Calculated properties

- short-circuited Pt/PbTiO3/Pt heterostructure (tetragonal P4mm film, all layers (001)-oriented), 17 cation planes thick, ending in PbO, fcc Pt strained to fit the film, abrupt single-domain model, with La in place of all the outermost cations at its top interface: LDA on r²SCAN+rVV10 geometries (remark: not checked against measurements; carriers spilled into the film in r2SCAN+rVV10, so barriers and fields reflect a pinned band edge, not the interface; a band edge is near the Fermi level in r2SCAN+rVV10, so carriers may spill into the film) difference in electron barrier height averaged over both contacts (upward minus downward polarisation) -0.84 eV
- MgO, carbon interstitial (C_i), in the lowest-energy configuration along its migration path: GGA-PBEsol (remark: not checked against measurements) defect relaxation volume for q = 0 17.9 Å3
- β-Ga2O3, vacancy–silicon complex (Vac_Ga–Si_Ga), charge -1, spin 1/2, on the Ga site with 4 O at a mean 1.84 Å and the Ga site with 4 O at a mean 1.84 Å, about Cs symmetry, nucleus: Si with 6 O at 1.74 to 1.86 Å, part of the defect, 3.82 Å from the atom with the most spin: PBEsol on HSE06 geometries (remark: this charge is never the stable one; the isotropic part lacks core polarization) ²⁹Si isotropic hf coupling (Axx + Ayy + Azz)/3 4.52 MHz, axial spin-dipolar term b of the ²⁹Si A-tensor (A∥ = a_iso + 2b) -0.26 MHz
- alpha-Al2O3 (R-3c), F on O's site, charge -1: r²SCAN 3-atom average of the O net atomic charge (Bader) at 2.7 Å from the defect center -1.69 e, 2-atom average of the O net atomic charge (Bader) at 2.8 Å from the defect center -1.69 e, Bader effective charge of an individual Al atom at a distance of 2.9 Å from the defect center 2.51 e, Bader effective charge of an individual O atom at a distance of 3.2 Å from the defect center -1.71 e, Bader effective charge of an individual Al atom at a distance of 3.6 Å from the defect center 2.51 e, Bader effective charge of an individual O atom at a distance of 3.8 Å from the defect center -1.66 e
- amorphous InGaZnO4, In atom (with a share of the trapped electrons; neighbours O at 2.14, 2.17, 2.19, 2.21 and 2.24 Å; nearest metal Ga at 2.74 Å; 4.63 Å from the defect) at interstitial H (charge -1; as a hydroxyl; nearest metals Ga at 2.5 Å, Ga at 2.7 Å, In at 2.8 Å, Ga at 3.2 Å and Zn at 3.2 Å): LAK ΔSCF on r²SCAN geometries (remark: not checked against measurements; a learned potential made the glass; it may ionize in a larger cell; metals trap two of the electrons, and in HSE06 such forms are almost never as stable as charge +1; includes a lasting rearrangement of the glass; without the cell's charged background, about 0.2 eV higher per unit of positive charge) core-electron binding energy shift ΔCEBE of In 3d from the In mean in the defect-free film -0.61 eV
- hydroxylated (101) surface of α-cristobalite SiO2, 4.9 OH nm⁻², all single silanols, reaction O-WF5* + H2O2 → O-WF4(OOH)* + HF (co-reactant's ligand exchange; following O-H* + WF6 → O-WF5* + HF; the grafted W is bonded to one O of the surface), periodic surface cell, 1.63 nm²: transition-state theory on HSE06-D3(BJ)//r²SCAN+rVV10 (remark: r2SCAN+rVV10 missed its lab check on barriers; a lower path may exist; the products lie above the transition state) log₁₀ of the rate of crossing the barrier from the gas, per free site, in s⁻¹, at p = 1 Torr and T = 100 °C -4.7, log₁₀ of the rate of crossing the barrier from the gas, per free site, in s⁻¹, at p = 1 Torr and T = 200 °C -3.9, log₁₀ of the rate of crossing the barrier from the gas, per free site, in s⁻¹, at p = 1 Torr and T = 300 °C -3.4, log₁₀ of the rate of crossing the barrier from the gas, per free site, in s⁻¹, at p = 1 Torr and T = 400 °C -3.0, log10(k/s⁻¹) from the adsorbed state at 100 °C -2.2, log10(k/s⁻¹) from the adsorbed state at 200 °C 0.5
- diamond cubic Si (Fd-3m), Tl on Si's site, charge 0, spin 1/2, about C3v symmetry, nucleus: Si with 4 Si at 2.35 to 2.36 Å, 5.82 Å from the atom with the most spin, mean of 3 alike: r²SCAN on HSE06 geometries (remark: probably depends on the cell's size) net unpaired spin inside the atomic Voronoi polyhedron 0.011 electrons
- bare Ru(0001) versus methylated amorphous SiO2 (a model of SiOCH), with 2.8 Si-CH3 and 1.4 OH per nm², initial uptake of (2,4-dimethylpentadienyl)(ethylcyclopentadienyl)ruthenium after the inhibitor bis(dimethylamino)dimethylsilane (100 Pa; a layer with a one-molecule gap in each cell wherever it stays, which leaves SiOCH with none), precursor at 10 Pa: transition-state theory on r²SCAN+rVV10 (no better than guessing on published processes) (remark: this method missed its lab check on sticking probabilities; first steps on ideal surfaces, not a film's selectivity; one patch of a glass that a learned potential made; the slab may have a lower form; this approach missed its lab check on selectivity; uptake on Ru(0001) may be too high; uptake on SiOCH may be too low) orders of magnitude by which uptake on Ru(0001) is faster than on SiOCH at 250 °C 11.0, orders of magnitude by which uptake on Ru(0001) is faster than on SiOCH at 350 °C 9.5
- clean (0001) surface of ruthenium, tricarbonyl(1,3-cyclohexadiene)ruthenium adsorbed on a full inhibitor layer of butanal (bound by butanal → C4H7O* + ½ H2; 3.8 per nm²), simulation cell cross-section 1.57 nm²: transition-state theory on rev-vdW-DF2//r²SCAN+rVV10 (remark: not checked against measurements; with estimated vibrations) decadic logarithm of the molecular desorption rate constant in s⁻¹ at 150 °C 11.9
- amorphous Si4O5N2 with one added Li atom, Fermi energy at midgap: HSE06 on r²SCAN geometries (remark: not checked against measurements; a learned potential made the glass) q of the most stable charge state 1 e
- the gas-phase ligand exchange ZrCl4 + Al(C2H5)3 → Zr(C2H5)Cl3 + Al(C2H5)2Cl: CCSD(T)//ωB97X-D3(BJ) (remark: not checked against measurements) enthalpy change from reactants to products at 298 K 5.2 kJ/mol
- cluster of 6 Au atoms on the bare monoclinic HfO2(-111) surface, most stable cluster geometry obtained, surface reaction not included: HSE06+D3(BJ)//r²SCAN+rVV10 (remark: the same calculation in r2SCAN+rVV10 missed its lab check; rests on an intact structure that is metastable against reacting with the surface) energy released per atom when isolated adatoms aggregate into the cluster (positive if exothermic) 1.32 eV, binding energy per atom relative to free atoms (positive = bound) 2.50 eV, energy required to break up into separate 4- and 2-atom clusters on the surface 0.84 eV